Simulation summary

Q: What does r2SCAN+rVV10 give for a freestanding AlN thin film with (100) surfaces and 4 cation layers derived from the Fm-3m rocksalt structure (bare) (remark: not checked against measurements)?
A: The mean cation Bader charge in cation layer 1 (counted from the surface, mean of both faces) is 2.44 e and the mean cation Bader charge in cation layer 2 (counted from the surface, mean of both faces) is 2.47 e.

Q: What does r2SCAN+rVV10 give for a freestanding Hf$_{0.5}$Zr$_{0.5}$O$_2$ membrane with (011) faces and 8 cation layers, derived from the polar oIII polymorph (Pca2_1) (polar axis c, Hf and Zr in alternate planes, at +3% biaxial strain, bare, faces named by its polarization as cut) (remark: not checked against measurements; the film left that phase as it relaxed, and what it became depends on the search)?
A: The mean cation Bader charge in cation layer 1 (counted from the polarization's positive face) is 2.61 e, the mean cation Bader charge in cation layer 2 (counted from the polarization's positive face) is 2.63 e, the mean cation Bader charge in cation layer 3 (counted from the polarization's positive face) is 2.65 e, the mean cation Bader charge in cation layer 4 (counted from the polarization's positive face) is 2.65 e, the mean cation Bader charge in cation layer 5 (counted from the polarization's positive face) is 2.65 e and the mean cation Bader charge in cation layer 6 (counted from the polarization's positive face) is 2.65 e.

Task: estimate the r2SCAN+rVV10 result for a theta-Al$_2$O$_3$ (010) slab model (space group C2/m, 10 cation layers, no substrate) (indexed on a 11.8 × 2.9 × 5.6 Å cell, bare) (remark: not checked against measurements).
Answer: mean cation Bader charge in cation layer 1 (counted from the surface, mean of both faces) 2.48 e, mean cation Bader charge in cation layer 2 (counted from the surface, mean of both faces) 2.49 e, mean cation Bader charge in cation layer 3 (counted from the surface, mean of both faces) 2.50 e, mean cation Bader charge in cation layer 4 (counted from the surface, mean of both faces) 2.50 e and mean cation Bader charge in cation layer 5 (counted from the surface, mean of both faces) 2.50 e

Q: What does r2SCAN+rVV10 give for a free-standing (010) film of 5 cation layers cut from polar orthorhombic (Pca21) HfO2 (polar axis c, bare) (remark: not checked against measurements; it may have no barrier to the lower form; only metastable)?
A: The mean cation Bader charge in cation layer 1 (counted from the face with the higher vacuum level) is 2.57 e, the mean cation Bader charge in cation layer 2 (counted from the face with the higher vacuum level) is 2.65 e, the mean cation Bader charge in cation layer 3 (counted from the face with the higher vacuum level) is 2.66 e, the mean cation Bader charge in cation layer 4 (counted from the face with the higher vacuum level) is 2.66 e and the mean cation Bader charge in cation layer 5 (counted from the face with the higher vacuum level) is 2.59 e.

Task: estimate the r2SCAN+rVV10 result for a vacuum-separated ZrO$_2$ (111) slab containing 5 cation planes and constructed from the nonpolar orthorhombic structure (space group Pbcn) (indexed on a 5.0 × 5.6 × 5.2 Å cell, in-plane lattice relaxed, with areas as cut, bare) (remark: not checked against measurements; the Pbcn crystal isn't quite a minimum; the film left that phase as it relaxed, and what it became depends on the search).
Answer: mean cation Bader charge in cation layer 1 (counted from the surface, mean of both faces) 2.65 e, mean cation Bader charge in cation layer 2 (counted from the surface, mean of both faces) 2.66 e and mean cation Bader charge in cation layer 3 (counted from the surface, mean of both faces) 2.66 e

Q: What does r2SCAN+rVV10 give for an unsupported 6-cation-layer slab model of the brookite TiO$_2$ (100) surface (indexed on a 9.2 × 5.4 × 5.1 Å cell, with 3 HF taken up on each face per 28 Å² cell) (remark: not checked against measurements)?
A: The mean cation Bader charge in cation layer 1 (counted from the surface, mean of both faces) is 2.40 e, the mean cation Bader charge in cation layer 2 (counted from the surface, mean of both faces) is 2.35 e and the mean cation Bader charge in cation layer 3 (counted from the surface, mean of both faces) is 2.35 e.

Task: estimate the r2SCAN+rVV10 result for a free-standing (110) film of 3 cation layers cut from zinc blende (F-43m) ZnO (indexed on a 4.5 × 4.5 × 4.5 Å cell, bare) (remark: not checked against measurements).
Answer: mean cation Bader charge in cation layer 1 (counted from the surface, mean of both faces) 1.21 e and mean cation Bader charge in cation layer 2 (counted from the surface, mean of both faces) 1.25 e